* CuC2N2O2 (space group P-1): r2SCAN+D4 (remark: not the ground state; doubtful: it includes the strain energy of another functional's geometry) formation energy from the elements -0.32 eV atom⁻¹